{"compound": "(11-20)-oriented MgGaAlO4 surface", "space_group": "R3m, no. 160", "system": "slab thickness = 6.3 Å", "method": "MS2", "remark": "doubtful: it includes the strain energy of another functional's geometry", "surface formation energy [J/m2]": 0.94}
{"compound": "(100)-oriented InBAlAs3 surface", "space_group": "Imm2, no. 44", "system": "slab thickness = 7.6 Å", "method": "revPBE+D3(BJ)", "remark": "doubtful: it includes the strain energy of another functional's geometry", "surface formation energy [J/m2]": 0.89}
{"compound": "(001)-oriented Al4Ni3 surface", "space_group": "C2/m, no. 12", "system": "slab thickness = 13.7 Å", "method": "AM05", "remark": "doubtful: it includes the strain energy of another functional's geometry", "surface formation energy [J/m2]": 1.73}
{"compound": "(0001)-oriented dhcp Al surface", "system": "slab thickness = 7.1 Å", "method": "EAM (force field)", "surface formation energy [J/m2]": 0.58, "experiment": "Al (Fm-3m): mean surface energy 1.14 J/m² (in ultra high vacuum or helium)"}
{"compound": "(110)-oriented zinc blende ZnS surface", "system": "slab thickness = 9.5 Å", "method": "PBEsol+U", "remark": "doubtful: it includes the strain energy of another functional's geometry", "surface formation energy [J/m2]": 0.58}
{"compound": "(100)-oriented InNa3 surface", "space_group": "I4/mmm, no. 139", "system": "slab thickness = 9.7 Å", "method": "MACE-MPA-0 (machine-learned potential)", "surface formation energy [J/m2]": 0.26}
{"compound": "(110)-oriented Ge2N2O surface", "space_group": "Imm2, no. 44", "system": "slab thickness = 5.9 Å", "method": "PET-MAD-S 1.6 (machine-learned potential)", "surface formation energy [J/m2]": 1.70}
{"compound": "(0001)-oriented beta-Si3N4 surface", "space_group": "P6_3/m, no. 176", "system": "slab thickness = 5.8 Å", "method": "PBE", "remark": "doubtful: it includes the strain energy of another functional's geometry", "surface formation energy [J/m2]": 2.58, "experiment": "Si3N4 (phase not stated): mean surface energy 1.8 J/m² (clean powder surface)"}
{"compound": "(100)-oriented ordered RuGe0.5Si0.5 surface", "space_group": "P2_1, no. 4", "system": "slab thickness = 14.4 Å", "method": "PBE", "surface formation energy [J/m2]": 1.76}
{"compound": "HfTiSi4", "space_group": "F222", "system": "(110) surface, 8.5 Å film", "method": "PBEsol", "surface formation energy [J/m2]": 2.39}
{"compound": "ThGe2", "space_group": "Cmcm", "system": "(001) surface, 9.9 Å film", "method": "PBEsol", "surface formation energy [J/m2]": 1.17}
{"compound": "(100)-oriented MnP-type PtGe surface", "system": "slab thickness = 5.8 Å", "method": "PET-OMat-S (machine-learned potential)", "surface formation energy [J/m2]": 1.10}